Calculated properties

| compound | space group | system | theory | result | lab value |
|---|---|---|---|---|---|
| CoNi₂Cd₃ | No. 123 | in the CoNi₂Ga₃ lattice | r²SCAN | frequency of the lowest Γ-point optical mode (negative values denote imaginary frequencies) 138.7 1/cm | - |
| ZrTaNb | No. 107 | - | HSE06 | frequency of the lowest Γ-point optical mode (negative values denote imaginary frequencies) 127.0 1/cm | - |
| In₄GaBAs₆ | No. 21 | - | PET-OMat-S (machine-learned potential) | frequency of the lowest Γ-point optical mode (negative values denote imaginary frequencies) 48.39 1/cm; orientation-averaged phonon thermal conductivity at 300 K 7.539 W m-1 K-1; mean κ_lat of the monoisotopic crystal at T = 300 K 7.563 W m-1 K-1 | - |
| LaRu2SiAs | I4mm | +0.5% biaxial strain in the (001) plane | PBEsol | frequency of the lowest Γ-point optical mode (negative values denote imaginary frequencies) 116.8 1/cm | - |
| ScAgCuSi | F-43m | - | HSEsol | frequency of the lowest Γ-point optical mode (negative values denote imaginary frequencies) 116.8 1/cm | - |
| Ca₄In | No. 87 | - | PBEsol | frequency of the lowest Γ-point optical mode (negative values denote imaginary frequencies) 88.87 1/cm | - |
| wurtzite AlSb | - | - | PBEsol | frequency of the lowest Γ-point optical mode (negative values denote imaginary frequencies) 44.20 1/cm; orientation-averaged phonon thermal conductivity at 300 K 32.31 W m-1 K-1; lattice thermal conductivity κ⊥ (normal to c) at 300 K 32.16 W m-1 K-1; c-axis lattice thermal conductivity at 300 K 32.62 W m-1 K-1; mean κ_lat of the monoisotopic crystal at T = 300 K 32.94 W m-1 K-1 | AlSb (F-43m): thermal conductivity 60 W/(m K) (298 K, undoped); AlSb (zincblende, F-43m): thermal conductivity 0.56 W/(cm K) (polycrystal, 300 K, large grain) |
| ZnAl₂HfN₄ | No. 121 | - | BEEF-vdW | frequency of the lowest Γ-point optical mode (negative values denote imaginary frequencies) 162.9 1/cm | - |
| AlNbO₄ | No. 13 | biaxially strained by +2% in the (100) plane | r²SCAN | frequency of the lowest Γ-point optical mode (negative values denote imaginary frequencies) 146.4 1/cm; one-third of the trace of the high-frequency dielectric tensor 4.640; polarization-averaged long-wavelength refractive index 2.154 | - |
| InGaS2 | Pmn21 | - | LDA | frequency of the lowest Γ-point optical mode (negative values denote imaginary frequencies) 53.58 1/cm | - |
| MgCd₂S₂Se | No. 1 | - | HSE06 | frequency of the lowest Γ-point optical mode (negative values denote imaginary frequencies) 54.60 1/cm | - |
| InAlCl6 | C2 | +0.5% biaxial strain in the (001) plane | rVV10 | frequency of the lowest Γ-point optical mode (negative values denote imaginary frequencies) 75.91 1/cm | - |